HgZnTe₂ in R3m, (0001) biaxial strain, ε = -1.2%; PET-MAD-S 1.6 (machine-learned potential); energy relative to the unstrained cell: 2.375 meV/atom; mean in-plane stress, positive in tension: -0.980 GPa
rhombohedral BaTiO₃ in R3m, (0001) biaxial strain, ε = +3%; GW (G0W0@LDA); calculated band gap: 4.54 eV; vs experiment: unstrained BaTiO3 (tetragonal, P4mm): band gap 3.2 eV (approximate)
CdHgTe₂ in P4̄m2; r²SCAN; volume: 35.4 Å³/atom
wurtzite HgTe in P63mc; PBE+D3(BJ); calculated band gap: 0.00 eV; vs experiment: HgTe (zincblende, F-43m): band gap 0.0 eV (298 K, zero-gap, direct)
MgCd2ZnO4 in R3m; PBEsol; formation energy: -1.51 eV/atom
Ba₂SrTi₃O₉ in P4mm, (001) biaxial strain, ε∥ = +2.4%, ε⊥ = 0; rigid-ion Morse (force field) (remark: doubtful); energy relative to the unstrained cell: 15.19 meV/atom; mean in-plane stress, positive in tension: 7.556 GPa
wurtzite AlN, (0001) biaxial strain, ε∥ = +1.5%, ε⊥ = 0; PBE; calculated smallest direct gap: 3.734 eV; vs experiment: unstrained AlN (2H, P63mc): band gap 6.2 eV (300 K)
BaCaF₄ in R3̄m, (0001) biaxial strain, ε = -1%; PBE; volume: 17.2 Å³/atom
Hf₂ZrTiS₈ in P2/m; PBE+D3(BJ) (remark: doubtful); mean electron effective mass: 0.59 m_e
CuAsC₂O₆ in R3̄; SevenNet-0 (machine-learned potential); lowest optical phonon at the zone centre (negative if imaginary): -135.8 cm⁻¹
InBAsP in Pmn2₁; HSE06@PBE; calculated band gap: 0.82 eV
Nb3AlC2 in P63/mmc, -1% biaxial strain in the (0001) plane; r²SCAN; density of states within about 0.4 eV of the Fermi level: 0.238 states/eV per atom; energy relative to the unstrained cell: 3.471 meV/atom; mean in-plane stress, positive in tension: -4.210 GPa
B₅N₃As₂ in R3m; GFN1-xTB (tight binding); density of states within about 0.2 eV of the Fermi level: 0.023 states/eV per atom
Hf3TiN4 in Pm-3m; AM05; density of states within about 0.2 eV of the Fermi level: 0.383 states/eV per atom
VSeO₅ in Pnma, lattice parameters set to SnSeO₅ values; WC; net magnetic moment: 0.14 μB/atom
Sc₆Cr₂CN in Fm3̄m; PBE; bulk modulus: 91 GPa